Simulation summary

crystal; symmetry; theory; remark; energy of mixing from Ta3N5 and V3N5 in the Cmcm structure [meV/atom]
Ta3V3N10; Amm2, orthorhombic; revTPSS; doubtful: it includes the strain energy of another functional's geometry; 32.10
Ta5VN10; Amm2; MACE-MPA-0 (machine-learned potential); doubtful: the cell and its end members may not have kept one structure; 9.989
TaV5N10; Cm, monoclinic; rMS-RPBEl; doubtful: it includes the strain energy of another functional's geometry; 25.53